First-principles data

erbium vanadate in No. 119, on the lattice of ErTaO4 by DFT (PBEsol) => total magnetic moment per atom 0.50 μ_B/atom
molybdenum in No. 225 by DFT-LDA => density of states within about 0.2 eV of the Fermi energy 1.158 states/eV per atom, avg. Fermi velocity vF 5.837 10⁵ m/s
GeAl in No. 65 by optB86b-vdW => E_f 0.18 eV atom⁻¹
HfSTe in No. 156, -1% uniaxial strain along [11-20] by r2SCAN meta-GGA => density of states within about 0.2 eV of the Fermi energy 0.176 states/eV per atom, avg. Fermi velocity vF 3.711 10⁵ m/s
marcasite-type RuAs2 in Pnnm, +2.4% biaxial strain in the (001) plane by DFT (PBEsol) => E(ε) − E(0) 23.76 meV per atom, mean in-plane stress (negative in compression) 9.345 GPa
MoCrC2S2 in P2/m by DFT-LDA (remark: doubtful: it includes the strain energy of another functional's geometry) => E_f 0.31 eV atom⁻¹
hafnium oxysulfide in No. 216 by WC => computed lowest direct band-gap energy E_dir 1.186 eV
Pb2Si4As3P3, freestanding sheet by DFT (PBE) (remark: doubtful) => ionization potential (IP) 5.25 eV
vacancy-ordered double perovskite cesium hexachlorotellurate, +1% biaxial strain in the (001) plane by r2SCAN meta-GGA => mass density 3.369 g cm⁻³, average nearest-neighbour interatomic distance 2.821 Å, d_min(Cs–first shell) 3.742 Å, distance from Cs to its farthest first-shell neighbor 3.777 Å, strain along the (001) plane normal -0.905 % [experiment: unstrained Cs2TeCl6 (K2PtCl6 type, Fm-3m): density 3.501 g/cm³ (298 K, pycnometry in toluene)]
GeSi4 in No. 160, +3% uniaxial strain along [11-20] by DFT (PBEsol) => mean transverse normal strain -0.652 %
Ga2AlAs3 in P3m1 by DFT (PBEsol) => lattice parameter a 4.023 Å, cell parameter along the c axis 9.849 Å, mass density 4.706 g cm⁻³, average nearest-neighbour interatomic distance 2.461 Å, d_min(Ga–first shell) 2.461 Å, distance from Ga to its farthest first-shell neighbor 2.469 Å
BiSbTe3 in No. 8 by PBE+D3(BJ) => V/N 32.5 A^3/atom